First-principles data

According to PBEsol, a Mn substitutional on Li (Mn_Li) in hexagonal lithium niobite (LiNbO2) (P6_3/mmc) (1 in every 8 substituted) has a net magnetic moment of the simulation cell (spin only) of 4 μ_B and a maximum atom-resolved spin moment of 3.870 μ_B.
According to r2SCAN, a neutral Mg vacancy (V_Mg) (site 2 of 3) in monoclinic ordered Mg0.625Zn0.375O (P2/m) (supercell size: 32 atoms) has a net magnetic moment of the simulation cell (spin only) of 2 μ_B and a maximum atom-resolved spin moment of 0.244 μ_B.
At the PBEsol level, a neutral Sc vacancy (V_Sc) in perovskite scandium chromite (supercell size: 40 atoms) (remark: not the ground state) shows a net magnetic moment of the simulation cell (spin only) of 21 μ_B and a maximum atom-resolved spin moment of 2.172 μ_B.
According to PBEsol, a neutral Li-on-Te antisite (Li_Te) in a sheet of Li2TeI6 (supercell size: 63 atoms) has a net magnetic moment of the simulation cell (spin only) of 3 μ_B and a maximum atom-resolved spin moment of 0.283 μ_B.
According to optB86b-vdW, Ti substituting for Y (9-fold site) in Y2I3 (C2/m) (1 in 12) has a net magnetic moment of the simulation cell (spin only) of 1.001 μ_B and a maximum atom-resolved spin moment of 1.164 μ_B.
At the r2SCAN+D3(BJ) level, a Zn substitutional on Ga (Zn_Ga) in hexagonal YGaO3 (P6_3cm) (1 in every 6 substituted) shows a net magnetic moment of the simulation cell (spin only) of 1 μ_B and a maximum atom-resolved spin moment of 0.171 μ_B.
According to r2SCAN+D3(BJ)-ATM, a Cd substitutional on Sn (Cd_Sn) in ilmenite-type zinc tin trioxide (R-3) (7.14% Cd doping) has a net magnetic moment of the simulation cell (spin only) of 2 μ_B and a maximum atom-resolved spin moment of 0.245 μ_B.
At the r2SCAN level, a Si substitutional on P (Si_P) in tetragonal ordered Mg0.5Cd0.5GeP2 (I-4) (1 in every 16 substituted) shows a net magnetic moment of the simulation cell (spin only) of 1 μ_B and a maximum atom-resolved spin moment of 0.271 μ_B.
According to LDA, the neutral H interstitial (H_i) in hexagonal calcium difluoride (CaF2) (P-62m) (supercell size: 27 atoms) has a net magnetic moment of the simulation cell (spin only) of 1 μ_B and a maximum atom-resolved spin moment of 0.502 μ_B.
According to PBEsol, a neutral O vacancy (4-fold site) in Sc6ReO12 (R-3) (38-atom cell) has a net magnetic moment of the simulation cell (spin only) of 4 μ_B and a maximum atom-resolved spin moment of 1.225 μ_B.
At the r2SCAN level, a neutral Nb-on-Te antisite in LiNbTe2 (P63/mmc) (32-atom cell) shows a net magnetic moment of the simulation cell (spin only) of 1 μ_B and a maximum atom-resolved spin moment of 0.521 μ_B.
At the r2SCAN+rVV10 level, a neutral Cl vacancy (V_Cl) (next to 1 Mn) in tetragonal Fr2MnCl4 (I4/mmm) (supercell size: 28 atoms) shows a net magnetic moment of the simulation cell (spin only) of 1 μ_B and a maximum atom-resolved spin moment of 4.525 μ_B.
At the r2SCAN level, a Li substitutional on Zn (Li_Zn) in tetragonal ZnTa2N4 (I4_1/amd) (1 in every 4 substituted) (remark: doubtful) shows a net magnetic moment of the simulation cell (spin only) of 0.370 μ_B and a maximum atom-resolved spin moment of 0.036 μ_B.
According to r2SCAN, Li substituting for Cd in Cd2SnO4 (Pbam) (1 in 8) (remark: doubtful) has a net magnetic moment of the simulation cell (spin only) of 1 μ_B.
According to r2SCAN, a Rh substitutional on In (Rh_In) in zinc-blende indium monoantimonide (F-43m) (1 in every 16 substituted) (remark: doubtful) has a net magnetic moment of the simulation cell (spin only) of 1.753 μ_B and a maximum atom-resolved spin moment of 0.745 μ_B.
At the TM level, a neutral Ag-on-Te antisite in Rb2Ag2SeTe (P-6m2) (24-atom cell) (remark: doubtful) shows a net magnetic moment of the simulation cell (spin only) of 0.321 μ_B and a maximum atom-resolved spin moment of 0.029 μ_B.
According to r2SCAN, a neutral Te vacancy (V_Te) (site 2 of 4) in monoclinic RbSc5Te8 (C2/m) (supercell size: 28 atoms) (remark: doubtful: the moment doesn't fit the electron count, so bands are partly filled on this k-mesh) has a net magnetic moment of the simulation cell (spin only) of 1.559 μ_B and a maximum atom-resolved spin moment of 0.188 μ_B.
According to PBEsol, a neutral Fe-on-P antisite (Fe_P) in filled skutterudite ThFe4P12 (supercell size: 34 atoms) has a net magnetic moment of the simulation cell (spin only) of 1 μ_B and a maximum atom-resolved spin moment of 1.114 μ_B.
According to LDA, In substituting for Cd (site 5 of 6) in MgCd6Se3Te4 (R3m) (1 in 18) (remark: doubtful) has a net magnetic moment of the simulation cell (spin only) of 0.485 μ_B and a maximum atom-resolved spin moment of 0.093 μ_B.
According to LDA, a Cd substitutional on Al (Cd_Al) in cubic Cs2LiAlCl6 (Fm-3m) (1 in every 4 substituted) (remark: doubtful: the moment doesn't fit the electron count, so bands are partly filled on this k-mesh) has a net magnetic moment of the simulation cell (spin only) of 0.762 μ_B and a maximum atom-resolved spin moment of 0.039 μ_B.
According to N12, a neutral F vacancy (V_F) (3-fold site) in orthorhombic CaAg2GeF8 (Cmmm) (supercell size: 24 atoms) (remark: doubtful) has a net magnetic moment of the simulation cell (spin only) of 0.000 μ_B and a maximum atom-resolved spin moment of 0.000 μ_B.
At the LDA level, a neutral P vacancy (V_P) (site 2 of 4) in trigonal ordered AlP0.5As0.5 (P3m1) (supercell size: 64 atoms) (remark: doubtful: the moment doesn't fit the electron count, so bands are partly filled on this k-mesh) shows a net magnetic moment of the simulation cell (spin only) of 0.556 μ_B and a maximum atom-resolved spin moment of 0.103 μ_B.
At the EV93 level, a Bi substitutional on Mg (Bi_Mg) in orthorhombic MgZn2Se2Te (Imm2) (1 in every 5 substituted) shows a net magnetic moment of the simulation cell (spin only) of 0.995 μ_B and a maximum atom-resolved spin moment of 0.320 μ_B.
At the PBEsol+D3(BJ) level, Te at a substitutional site (Te_I) (site 2 of 2) in orthorhombic elemental iodine (I) (Cmcm) (1 in every 32 substituted) shows a net magnetic moment of the simulation cell (spin only) of 0.997 μ_B and a maximum atom-resolved spin moment of 0.245 μ_B.